First-principles data

ilmenite-type ZnGeO3 / HSE06 / a-axis lattice thermal conductivity at room temperature (BTE, HSE06) 10.21 W m-1 K-1 / lattice contribution to the thermal conductivity along b at room temperature (Boltzmann transport, HSE06 hybrid functional) 10.21 W m-1 K-1 / HSE06 lattice thermal conductivity κ_lat in the c direction at room temperature from the phonon Boltzmann equation 6.37 W m-1 K-1 / MFP below which phonons contribute 50% of κ_lat at room temperature (HSE06, BTE) 41.0 nm / average lattice thermal conductivity without isotope scattering at room temperature from the Boltzmann transport equation using HSE06 9.07 W m-1 K-1 / HSE06-BTE ratio of four-phonon to total scattering for heat-conducting modes at room temperature 10.1 %
HgCd3S4 in P-43m / HSE06 / computed energy gap 1.63 eV
Pb2CdI6 (lead cadmium iodide) in P-31m, no. 162 / HSE06+D3 / computed direct band gap 3.23 eV / computed band gap with SOC 2.41 eV / theoretical density 6.17 g/cm3 / signed distance to the hull of all other phases (positive above) 12 meV/atom
Zr4SiC3 in P63/mmc / r²SCAN, with independent particles / Im(ñ) of the film at 365 nm 2.18 / refractive index n of the film at 365 nm 2.65
AgZn2InTe4 (silver zinc indium telluride) in I-42m, no. 121 / an independent-particle absorption spectrum (r²SCAN, shifted to HSE06's gap) / computed absorption onset offset E_onset − E_g 0.07 eV / birefringence (λ = 589 nm) 0.032 / real refractive index (589 nm) 3.26
NaAg4Ga2 intermetallic in I4/mmm, no. 139 / r²SCAN / maximum zone-center phonon frequency without the nonanalytic correction 209 cm-1 / frequency of the lowest-lying optical mode 40 cm-1 / ν(Na) for oscillation in unison with its own images 159.5 cm-1
ordered MoAs1.5P0.5 in Cm, no. 8 / r²SCAN, with independent particles / Im(ñ) of the film at 365 nm 2.53 / refractive index n of the film at 365 nm 4.41
CsGaP in Immm / r²SCAN (remark: without scattering by electrons) / r2SCAN phonon thermal conductivity in the a direction at room temperature from Boltzmann transport theory 3.09 W m-1 K-1 / BTE-calculated b-direction phonon thermal conductivity κ_ph at room temperature in r2SCAN 0.95 W m-1 K-1 / κ_ph ∥ c (300 K, BTE, r2SCAN) 0.61 W m-1 K-1 / isotopically pure average lattice thermal conductivity at room temperature (r2SCAN, BTE) 1.56 W m-1 K-1 / phonon thermal conductivity κ_ph in the direction where it is highest, from the Boltzmann equation with r2SCAN at room temperature 3.09 W m-1 K-1
Sc3S4 (scandium sulfide) in Cmmm, no. 65 / anisotropic Eliashberg theory in r²SCAN / anisotropic Eliashberg Tc with the r2SCAN functional (incl. SOC correction, if any) 0.2 K
MnCu4In intermetallic in P6_3mc, no. 186, (10-10) slab / r²SCAN / surface formation energy 1.42 J m-2
RbNi4Sb2 (rubidium nickel antimonide) in R-3m, no. 166 / r²SCAN / volume 19.8 Å³/atom
Zr5Co4Ni intermetallic in P4/mmm, no. 123 / r²SCAN / E_f -0.31 eV/atom
Li3Ir2In3 in R3m / r²SCAN / theoretical density 9.52 g/cm3 / signed distance to the hull of all other phases (positive above) -4 meV/atom / total DOS at the Fermi energy 0.35 per eV per atom
NaYMnWO6 in P2_1, no. 4 / r²SCAN+U / magnetic moment 0.00 μB per atom
FeV3(PO4)6 in R3, no. 146 / r²SCAN+U / volume 12.6 Å³/atom
ScAlCO in P6_3mc, no. 186 / r²SCAN / orientationally averaged coefficient of linear thermal expansion α_L at room temperature from fully quasiharmonic r²SCAN calculations 6.5 ppm/°C / absolute ratio of negative- to positive-Grüneisen mode contributions to thermal expansion at room temperature, calculated with r²SCAN 0.00 %
Li3LuP2 (lithium lutetium phosphide) in P-3m1, no. 164 / r²SCAN / volume 15.4 Å³/atom
Gd7Ti8O26 (gadolinium titanium oxide) in P1, no. 1 / r²SCAN+U, with HSE06's ε∞ / highest zone-centre vibrational frequency including the LO shift 818 cm-1 / largest principal refractive index 2.17
YAgIn2 in I4/mmm, (314) surface / r²SCAN (remark: perhaps lowered by a distortion) / surface formation energy 1.02 J m-2
ZrGe2O6 in P4_2/mnm, no. 136, temperature: 300 / HSE06 / HSE06 lattice thermal conductivity κ_lat in the c direction at room temperature from the phonon Boltzmann equation 12.42 W m-1 K-1
Sc5Al4 in P63/mcm / r²SCAN (remark: the magnetic order is undecided) / magnetic moment 0.08 μB per atom
MgMo2O5 in Cmcm / r²SCAN+U / theoretical density 4.89 g/cm3 / signed distance to the hull of all other phases (positive above) 95 meV/atom
coloradoite (HgTe), (210) slab / PBEsol / surface formation energy 0.27 J m-2
CoZn3 in I4/mmm / r²SCAN / theoretical density 8.33 g/cm3 / signed distance to the hull of all other phases (positive above) 34 meV/atom / cohesive energy per atom 2.32 eV/atom / total DOS at the Fermi energy 0.13 per eV per atom
Pb7SnTe8 in Fm-3m / r²SCAN+rVV10 / E_f -0.46 eV/atom
CuIn3Sb2Te2 in P-4m2, no. 115 / HSEsol / volume 31.7 Å³/atom
In3AlP4 in P-43m, (100) surface / r²SCAN / surface formation energy 1.03 J m-2
Mg2In2S5 (magnesium indium sulfide) in P-3m1, no. 164 / HSE06 / computed energy gap 2.09 eV
Ba3CrSe5 (barium chromium selenide) in P6_3/mcm, no. 193 / r²SCAN+U / E_f -1.74 eV/atom
Ti2Co3Pt3 intermetallic in Pmmm, no. 47 / r²SCAN / E_f -0.63 eV/atom
RuGa2 intermetallic in Fddd, no. 70 / r²SCAN+rVV10 / magnetic moment 0.00 μB per atom
wurtzite LaN in P63mc, temperature: 300 / PBEsol / lattice thermal conductivity along the most conductive direction at room temperature from the Boltzmann transport equation with PBEsol 29.61 W m-1 K-1 / κ_l,avg (300 K, isotopically pure, BTE, PBEsol) 24.53 W m-1 K-1 / relative contribution of four-phonon processes to the scattering of heat-carrying modes at room temperature, from the Boltzmann transport equation with the PBEsol functional 4.5 % / mean free path at which the normalised cumulative κ_ph reaches 0.5 at room temperature in PBEsol BTE calculations 54.1 nm / PBEsol lattice thermal conductivity κ_a at room temperature from the Peierls–Boltzmann equation 21.98 W m-1 K-1 / lattice thermal conductivity along the b axis at room temperature from the Boltzmann transport equation with PBEsol 21.98 W m-1 K-1